Calculated properties

We ran PET-OMat-S (machine-learned potential) on beta-InGaO₃ ((010)-plane biaxial strain: +3%) and found that its strain energy Es is 17.04 meV/atom and its average of the two in-plane principal stresses (tension taken as positive) is 6.866 GPa.
We ran SevenNet-l3i5 (machine-learned potential) on intermetallic LiPd (#221) (lattice fixed to that of MgPd) and found that its C11 is 31.98 GPa, its C12 is 39.58 GPa and its C44 is 31.79 GPa.
When yttrium orthoaluminate (YAlO₃) (#167) is calculated with DFT-r2SCAN, the calculated Eg (direct) is 5.708 eV.
We ran PET-OMat-S (machine-learned potential) on ordered PdGe₀.₂₅Si₀.₇₅ (#6) ((001)-plane biaxial strain: +2.4%) and found that its strain energy Es is 9.223 meV/atom and its average of the two in-plane principal stresses (tension taken as positive) is 3.965 GPa.
We ran revTPSS on Pb2AlTaO6 (P4/mmm) and found that its calculated Eg (direct) is 1.414 eV.
When wurtzite InSb (P63mc) is calculated with RPBE+D3, the bulk elastic modulus is 40 GPa. In experiments on InSb (F-43m), the bulk modulus is 46.9 GPa (298 K, from single-crystal elastic constants).
When Zn4ZrSb2As2 (P4/mmm) is calculated with rev-vdW-DF2, the density of states N(E) averaged over approximately EF ± 0.2 eV is 0.294 states/eV per atom.
When ordered Si₁.₅Ge₀.₅C (#8) ((001)-plane biaxial strain: -2.4%) is calculated with DFT (LDA) (remark: doubtful), the density of states N(E) averaged over approximately EF ± 0.4 eV is 0.149 states/eV per atom.
When Sn3Ge7 (R3m) (+1.5% biaxial strain in the (0001) plane) is calculated with GFN1-xTB (tight binding), the strain energy Es is 3.620 meV/atom and the average of the two in-plane principal stresses (tension taken as positive) is 1.413 GPa.
We ran mBJ on the chromium iron oxide Cr₃FeO₆ (#146) and found that its largest atomic spin magnetic moment is 4.109 μB.
We ran PET-OMat-S (machine-learned potential) on Nb4AlC3 (P63/mmc) (-0.75% uniaxial strain along [1-100]) and found that its strain energy Es is 0.749 meV/atom and its uniaxial stress (tension positive) is -2.433 GPa.
We ran PBE+U on P₂FeGaO₆ (#160) and found that its largest atomic spin magnetic moment is 4.167 μB.